Calculated properties

1. SiMe3(NHSiMe3) adsorbed on fluorinated monoclinic ZrO2(-111), with 18.0 F per nm², coverage 0.75 per nm², intact: r2SCAN+rVV10 (remark: the surface is metastable, as it has a lower form; a bond of the surface opens) deformation energy of the surface 1.62 eV, deformation energy of the adsorbate 0.78 eV, interaction energy of the deformed adsorbate and surface -3.24 eV, nonlocal dispersion term of the adsorption energy -0.48 eV
2. HCOOH* → CHOH* + O* on Ru(0001) precovered with 9.8 CO/nm², lateral cell area: 1.02 nm²: harmonic transition-state theory on optB88-vdW//rev-vdW-DF2 (remark: the same calculation in rev-vdW-DF2 missed its lab check on clean surfaces' barriers) log10 of the forward rate constant in s⁻¹ (200 °C) -4.3, log10 of the forward rate constant in s⁻¹ (300 °C) -1.6, log10 of the forward rate constant in s⁻¹ (400 °C) 0.4, log10 of the backward rate constant in s⁻¹ (300 °C, per site at unit coverages) -0.1
3. monoclinic HfO2(-111) fluorinated to 18.3 F atoms/nm², surface F atom (bonded to Hf; 0.5 Å below the adsorbate-free surface's top heavy atom) beside intact adsorbed MoO2Cl2, θ = 0.76 nm⁻²: r2SCAN ΔSCF on r2SCAN+rVV10 geometries (remark: its lab check passed, but had no case like this; the surface is metastable, as it has a lower form; a bond of the surface opens) core-level F 1s binding energy (from the vacuum level of the adsorbate-free surface, calibrated to one measured line) 691.14 eV
4. 4H-SiC (P63mc) with Al on 6.25% of the C sites (3.0×10²¹ cm⁻³), periodic array of neutral dopants, site beside 4 Si (hexagonal), at the undoped r2SCAN lattice, site symmetry 3m, no spin-orbit coupling: TASK on r2SCAN geometries (remark: not checked against measurements; another form is close in energy, and other methods may prefer it) calculated mean energy of the third-lowest minority-spin impurity band in the gap (above the valence band edge) 2.48 eV, calculated bottom of the third-lowest minority-spin impurity band in the gap (above the valence band edge) 1.49 eV, calculated top of the third-lowest minority-spin impurity band in the gap (above the valence band edge) 3.25 eV, filling of the third-lowest minority-spin impurity band in the gap 41 %, share on Al of the third-lowest minority-spin impurity band in the gap 24 %, share on Al's neighbors of the third-lowest minority-spin impurity band in the gap 38 %
5. BBB on Ir(111): RPBE//rev-vdW-DF2 (remark: the same calculation in rev-vdW-DF2 missed its lab check) formation energy (against BH3(g) and H2(g)) -3.35 eV
6. beta-silicon nitride (space group P63/m, no. 176), S_N center, N position 2c on the triad axis, defect with net charge +1: DFT-PBEsol (remark: its small supercell probably lowers the symmetry) on-site force constant of S (softest direction) 5.5 eV/Å², on-site force constant of S (intermediate direction) 28.1 eV/Å², on-site force constant of S (stiffest direction) 28.1 eV/Å²
7. CuAu-ordered GaAlAs2 (space group P-4m2), W on Ga's site, an ordered alloy: DD-RSH-CAM (remark: spin-orbit coupling matters here, and is left out; less sure for a partly filled d or f shell) transition level above valence band (+1/0) 1.21 eV, transition level below conduction band (+1/0) 0.82 eV, transition level above valence band (0/-1) 1.78 eV, transition level below conduction band (0/-1) 0.25 eV
8. gaseous WF2Cl⁺, triplet, cation of: chlorodifluorotungsten: ωB97M-V//ωB97X-D3(BJ) (remark: the singlet is spin-contaminated, so the true gap may differ much; a ground state's spin is unsure) electronic energy of the singlet relative to the triplet 0.03 eV